Simulation summary

## CH2 on α-cristobalite SiO2(101) with 2.4 trimethylsiloxy and 2.4 OH groups per nm², coverage 0.61 per nm², reacted: C2H5 (with CH3 from the surface, on Si)
rev-vdW-DF2//r2SCAN+rVV10 results
remark: not checked against measurements; one of several forms of this termination; other products may be lower
energy of reactive adsorption from the gas phase, negative for exothermic adsorption: -4.44 eV

## β-Si3N4(0001) surface with 6.0 F and 6.0 NH per nm², C atom (in C11H13Hf; bonded to H, 2 C and Hf; one of 10 alike) of reacted HfCp2Me2 (split into C11H13FHf (with F from the slab, with no bond to the surface) and CH3 (on Si)), coverage 0.67 per nm²
r2SCAN on r2SCAN+rVV10 geometries results
remark: other products may be lower
C Bader charge (ground state): -0.08 e
atoms-in-molecules (AIM) charge on C with the core vacancy present and its charge counted: -1.27 e
extra electrons in the adsorbate's Bader volumes with the core hole relative to the ground state (overestimate of charge transfer): 0.08
initial-state ΔBE(C 1s) range across like atoms (max − min): 0.28 eV

## a-InGaZnO (In:Ga:Zn = 10:1:1), In atom (neighbours O at 2.10, 2.16, 2.17 and 2.36 Å; H at 1.85 Å; nearest metal Zn at 2.96 Å; 1.85 Å from the defect) at an O vacancy with one H 3.6 Å away (charge -1; as H on metal; the missing O was bonded to 3 In and 1 Zn; the metals nearest to the vacant site are In at 1.7 Å, In at 2.0 Å, In at 2.3 Å, In at 3.5 Å and In at 3.9 Å)
r2SCAN results
remark: such values missed their lab check, which had only other elements; a learned potential made the glass; it may ionize in a larger cell; metals trap two of the electrons, and in HSE06 such forms are almost never as stable as charge +1
quadrupole coupling constant C_Q of ¹¹⁵In: -133 MHz
EFG asymmetry parameter η: 0.67

## the reaction Rh(acac)(cod)* → Rh(acac)* + cod* on Rh(111) precovered with 15.9 Zn per nm², 1.57 nm² cell, acac: acetylacetonate, cod: 1,5-cyclooctadiene
harmonic transition-state theory on optB88-vdW//rev-vdW-DF2 results
remark: the same calculation in rev-vdW-DF2 missed its lab check on clean surfaces' barriers; only an estimate, as no saddle converged; may be too fast, as any rise to the separated fragments isn't counted
log10 of the forward rate coefficient in s⁻¹ at 200 °C: 0.2
log10 of the forward rate coefficient in s⁻¹ at 300 °C: 2.7
log10 of the forward rate coefficient in s⁻¹ at 400 °C: 4.5
base-10 logarithm of the reactive sticking coefficient at 300 °C: -6.2

## baddeleyite (ZrO2), Ge replacing Zr adjacent to Ge replacing Zr, charge +1, spin 1/2, about Ci symmetry, nucleus: Zr with 7 O at 2.02 to 2.72 Å, 2.72 Å from the atom with the most spin, mean of 2 alike
r2SCAN on HSE06 geometries results
⁹¹Zr quadrupole coupling constant C_Q: -56.2 MHz
site spin magnetisation (Voronoi-cell integration): -0.002 electrons

## 2-atom In cluster on bare C54-TiSi2(001), lowest form found, unreacted with the surface
r2SCAN+rVV10 results
remark: this method missed its lab check; rests on an intact structure that is metastable against reacting with the surface; the thin slab distorts; the surface is metastable, as it has a lower form
per-atom dissociation energy of the supported cluster into isolated adatoms: 0.25 eV
energy to remove one atom from the cluster as an isolated adatom: 0.49 eV
average binding energy per atom of the supported cluster, free-atom reference (positive = bound): 2.81 eV

## gas-phase ligand exchange NiH(tmeda)Cl + AlH3 → NiH2(tmeda) + AlH2Cl, tmeda: tetramethylethylenediamine
ωB97M-V//ωB97X-D3(BJ) results
remark: not checked against measurements; a ground state's spin is unsure
298 K enthalpy of the transition structure for elementary step 2 of 2 on the singlet PES relative to infinitely separated reactants: -135.9 kJ/mol

## lone Cu adatom on bare anatase TiO2(101)
r2SCAN+rVV10 results
distance to the closest O atom at the transition state for the easiest surface hop: 1.89 Å
height above the topmost atom of the clean surface at the saddle point of the lowest-barrier hop: 0.66 Å
Bader charge at the saddle point of the lowest-barrier hop: 0.77 e
absolute Hirshfeld spin moment of the adatom at the saddle point of the easiest hop: 0.00 μ_B

## Cl-loss channel forming LaCl(NiPr2)⁻ in DEA to gaseous LaCl2(NiPr2)
PBE0-D3(BJ)//ωB97X-D3(BJ) results
remark: not checked against measurements
0 K thermochemical threshold energy: 4.62 eV

## clean Al(111), ordered monolayer of the sulfonic acid C8H18O3S (R-SO3H → RSO3* + ½ H2, R = octyl), 3.63 molecules per nm², 1 per cell
r2SCAN+rVV10 on rev-vdW-DF2 geometries results
remark: not checked against measurements
surface work function prior to functionalisation: 4.17 eV

## solid Mn(C10H27Si3)(C9H21Si2) (C10H27Si3 has SMILES C[Si](C)(C)[C-]([Si](C)(C)C)[Si](C)(C)C, C9H21Si2 has SMILES C[Si](C)(C)C=C[CH-][Si](C)(C)C), molecular crystal, space group P-1, 2 formula units per primitive cell
PBE0-D4//rev-vdW-DF2 results
remark: the same calculation in rev-vdW-DF2 missed its lab check on differences between like compounds
electronic energy change on sublimation (no vibrational terms): 120.0 kJ/mol
ΔH_sub(298 K): 117.0 kJ/mol
D4 London dispersion contribution to the sublimation energy (no vibrations): 145.2 kJ/mol

## Hf(CH3O)(MeCp)2(CH2) adsorbed on Hf/N-terminated HfN(100)
r2SCAN+rVV10//rev-vdW-DF2 results
remark: the same calculation in rev-vdW-DF2 missed its lab check
formation energy ΔE_f with respect to solid hafnium and gaseous CH4, H2O and H2: 10.38 eV

## wurtzite Zn0.67Mg0.33O with Ca on 16.7% of the cation sites, stress-free, one quasi-random Zn24Mg16Ca8O48 cell
r2SCAN+rVV10 results
remark: this method missed its lab check
ε_∞ perpendicular to c: 3.50
extraordinary component of the high-frequency dielectric tensor, E ∥ c: 3.55

## polar orthorhombic HfO2 [Pca21], F replacing O adjacent to F replacing O, charge +1, spin 1/2, on the O site with 3 Hf at a mean 2.10 Å and the O site with 3 Hf at a mean 2.10 Å, about C1 symmetry
PBEsol on HSE06 geometries results
remark: this charge is never the stable one; the electron may be partly the host's own
net spin magnetization summed over all F sites: 0.07 electrons
net spin magnetization summed over all Hf sites: 0.62 electrons
net spin magnetization summed over all O sites: 0.31 electrons

## rock-salt AlN co-doped with 12.5 at.% Be and 12.5 at.% Zr (cation basis), stress-free, one quasi-random Al36Be6Zr6N48 cell
r2SCAN results
remark: not checked against measurements
a lattice parameter: 4.140 Å

## elementary step *HCHO → *HCO + *H on Ru(0001) in the presence of 1.9 adsorbed MeCp per nm², 1.59 nm² cell
harmonic transition-state theory on r2SCAN+rVV10//rev-vdW-DF2 results
remark: the same calculation in rev-vdW-DF2 missed its lab check on clean surfaces' barriers; any barrier to entering the layer is left out
common logarithm of the reaction probability per surface collision from the gas phase at 300 °C, layer blocking not included: 0.0